DFT results

According to HSE06 on r2SCAN geometries, a Zn atom (bonded to 4 O; 2.94 Å from the defect) at an O vacancy holding two H (charge 0; as two H on metals; the missing O was bonded to 1 In and 2 Zn; nearest metals Zn at 2.0 Å, In at 2.1 Å, Zn at 2.3 Å, In at 3.4 Å and In at 3.4 Å) in a-InZnO (In:Zn = 2:1) (remark: such values missed their lab check; a learned potential made the glass) has a QCC C_Q for Zn-67 of 16.5 MHz. According to HSE06, substitutional palladium in C (Fd3̄m, #227) (charge -1, spin 3/2, about Td symmetry, nucleus: C with 4 C at 1.54 to 1.56 Å, 2.96 Å from the atom with the most spin, mean of 12 alike) has an A(¹³C) principal value (smallest in magnitude) of 3.55 MHz, a ¹³C hyperfine principal value A2 (intermediate in magnitude) of 4.51 MHz, a largest-magnitude principal component of the carbon-13 HFC tensor of 4.99 MHz and a core spin-polarisation contribution to the ¹³C Fermi contact term of -0.66 MHz.